DFT results

formula	space group	functional	shear modulus μ [GPa]	Young's modulus [GPa]
Bi<sub>6</sub>CoO<sub>12</sub>	P-1	DFT-r2SCAN	34	88
AgInGeSe4	I-4	r²SCAN+rVV10	18	47
Rb2HfSe3	C2/c	r²SCAN+rVV10	10	26
SrHgCd<sub>2</sub>	Cmcm	DFT-r2SCAN	19	49
Ca<sub>3</sub>Ga<sub>2</sub>O<sub>6</sub>	I4/mmm	DFT-PBEsol	44	120
HfPtAl	P-62c	DFT-r2SCAN	64	170
TcIr<sub>8</sub>	I4/mmm	r²SCAN+rVV10	250	618
Pr<sub>4</sub>BBr<sub>5</sub>	C2/m	r²SCAN+rVV10	18	44
Sn3WO6	C2/c	r²SCAN+rVV10	15	38
ZrVN	P4/nmm	DFT-r2SCAN	145	360
Pb<sub>15</sub>Ti<sub>16</sub>ReO<sub>48</sub>	Cm	DFT-r2SCAN	43	106
NbSn	P63/mmc	DFT-r2SCAN	41	109
Sr<sub>4</sub>Ge<sub>3</sub>O<sub>10</sub>	I4/mmm	DFT-r2SCAN	104	258
Sr2NiRh2	Cmce	DFT-r2SCAN	29	75
Nb5In2	C2/m	DFT-r2SCAN	55	147
MgIrO<sub>4</sub>	P2/c	DFT-PBEsol	71	183